Simulation summary

Task: estimate the r²SCAN result for an O vacancy with added OH near the interface of SiO2 on Si(001) (model 2) (at a depth of 0.8 Å in the Si from interface 1) (remark: one site in one model; a lower structure may be missing; not checked against measurements).
Answer: binding energy of OH at the defect relative to a free OH radical (positive if bound), same charge 0 before and after 3.02 eV, binding energy (bound if positive) w.r.t. the free OH radical, p-type limit with E_F at the VBM of Si 4.01 eV, OH-radical binding energy, positive if bound, Fermi level at the gap center of Si 3.63 eV and passivation energy relative to a free OH radical (positive for binding), E_F at the conduction-band edge of Si 3.25 eV

Q: What does r2SCAN+rVV10 give for the band of the O-H stretch of hydrogen-bonded OH bonded to Si (one mode per cell) at the reacting site after the step Hf-O-H* + TiCl4 → Hf-O-TiCl3* + HCl (earlier: HfCl4 binds at O-H and loses Cl as HCl, then H2O replaces the grafted group's Cl with OH, releasing HCl (three times)) on hydroxylated α-cristobalite SiO₂(101) (single silanols, 4.9 OH/nm²) (simulation cell of 1.6 nm²) (remark: such values missed their lab check in r2SCAN+rVV10; the product may have lower forms; rough for a hydrogen-bonded group)?
A: The Morse estimate of the anharmonic vibrational wave number is 3294 1/cm.

Task: estimate the r²SCAN result for interstitial H in non-crystalline In-Ta oxide of metal ratio In:Ta = 5:1 (mean value over the sites) (remark: a learned potential made the glass; not checked against measurements; the RPA puts such levels lower in energy; single trapped electrons weren't searched, and may be lower in hybrids).
Answer: charge transition level ε(+1/-1) below the CBM with the -1 state restricted to the hydride -0.99 eV

Q: What does r²SCAN give for a Zn atom (bonded to 4 O; 3.52 Å from the defect) at interstitial H (charge +1; as a hydroxyl; nearest metals Zn at 2.2 Å, Zn at 2.4 Å, Ga at 2.4 Å, In at 2.7 Å and Zn at 2.8 Å) in amorphous phase of In-Ga-Zn-O with 1:3:6 cation stoichiometry (remark: not checked against measurements; a learned potential made the glass; without the cell's charged background, about 0.2 eV higher per unit of positive charge; with the core hole its sign may differ)?
A: The initial-state Zn 1s core-level binding energy shift relative to the Zn average in the defect-free film is 0.48 eV and the ΔE_B(Zn 1s, initial state) with respect to the same site in the defect-free cell is 0.04 eV.

Task: estimate the harmonic transition-state theory on r2SCAN+rVV10//rev-vdW-DF2 result for the reaction Ni(tmeda)Cl2* → Ni(CH3N(CH3)CH2CHN(CH3)CH3)Cl2* + H* on Al/Ni-terminated NiAl(110) precovered with 5.5 C2H5 per nm² (1.64 nm² cell, tmeda: tetramethylethylenediamine) (remark: the same calculation in rev-vdW-DF2 missed its lab check on clean surfaces' barriers; the layer has a lower arrangement that the search missed; the layer rearranges into a higher form than its reference, and a lower one may exist; the search may have missed a lower arrangement of the layer; the barrier may be too low, as DFT didn't follow the whole path; only an estimate, as no saddle converged; may be too fast, as any rise to the separated fragments isn't counted; may be bound too weakly, as this method favours another spin).
Answer: log₁₀ of the forward rate constant k_f (s⁻¹) at 200 °C -11.7, log₁₀ of the forward rate constant k_f (s⁻¹) at 300 °C -7.0, log₁₀ of the forward rate constant k_f (s⁻¹) at 400 °C -3.8 and log10 of the reactive sticking probability at 300 °C, assuming no blocking by the layer -18.3

Q: What does optB88-vdW//rev-vdW-DF2 give for an adlayer of Cp on Al/Cu-terminated θ-CuAl2(101) (A = 1.88 nm²) (remark: not checked against measurements; lies above a mixture of thinner and denser layers in rev-vdW-DF2)?
A: The integral formation energy per adsorbate at 2.7 nm⁻², CH₄(g)/H₂(g) references is 5.32 eV.

Task: estimate the PBEsol at r2SCAN's lattice result for C-site O next to C-site O in 3C-SiC (F4̄3m, #216) (3C polytype, charge +2, Cs symmetry, atom: the defect's O with the shorter distance to its nearest Si, with 3 Si as neighbours).
Answer: highest single-atom vibrational wavenumber with all other atoms frozen 529 1/cm

Q: What does r²SCAN give for an O vacancy near the interface of HfO2 on Ge(001) (4.6 Å into the amorphous HfO2 from interface 1, the upper (001) face of Ge against HfO2, at a site bonded to 3 Hf) (remark: one site in one model; shallow levels aren't counted; includes a wider rearrangement of the stack; a lower structure may be missing)?
A: The defect charge stable across the Ge bandgap is 2 e.

Task: estimate the r²SCAN result for the recoil ejection of Cl from the surface of hydroxylated α-Al2O3(0001), with 15.3 bridging OH per nm², then modified (added HCl: 0.7 per nm²) (kick along the outward normal to the Cl atom, which has no covalent bonds to the surface and is outermost, 1.37 nm² cell at 0 K).
Answer: Cl-H distance at its nearest contact with the surface (before the kick) 1.76 Å and pre-recoil Bader charge Q_B of the Cl that receives the kick -0.75 e

Q: What does r²SCAN give for zirconium-doped cubic SrTiO₃ (space group Pm-3m), 6.25% Ti-site substitution, 1.0×10²¹ cm⁻³ (neutral dopants in a periodic supercell, undoped r2SCAN lattice parameters, without SOC) (remark: not checked against measurements; forms that distort the whole host were lower)?
A: The calculated gap between occupied and unoccupied bands of the doped supercell at the sampled k-points is 2.343 eV.

Q: What does ωB97M-V/SMD//B3LYP-D4 give for the second transition state in the aqueous oxidation of the Si-C bond of Si(OSiH3)(OH)2-CH3 (a cluster model of a low-k organosilicate) by H2O2 with F⁻ (3 further explicit waters, etchant at 1 mol/L, its parts already together, multistep oxidation; at this point: C-O forms, Si-C breaks, O-O breaks and 2 H transfers)?
A: The Si-C WBO (bond to leaving group) is 0.55, the IAO atomic charge at the Si centre is 1.79 e and the net atomic charge of the leaving C from IAO population analysis is -0.82 e.

Task: estimate the rev-vdW-DF2 with spin-orbit coupling result for a bilayer of GaSe-type GaInS2 (S-Ga-In-S from the bottom) on SnSe2 in AbC AbbA stacking (stacking written from the bottom layer up, anion sites capitalized, lattice mismatch fully accommodated by strain) (remark: not checked against measurements).
Answer: valence-band maximum (VBM) at Γ vs. vacuum above the slab -6.192 eV, layer-resolved VBM weight (layer 1, numbered bottom to top) 100 %, layer-resolved VBM weight (layer 2, numbered bottom to top) 0.00 %, CB edge position (M point) vs. top vacuum level -5.616 eV, layer 1 contribution to the CBM (layers counted from the bottom) 94 % and layer 2 contribution to the CBM (layers counted from the bottom) 6 %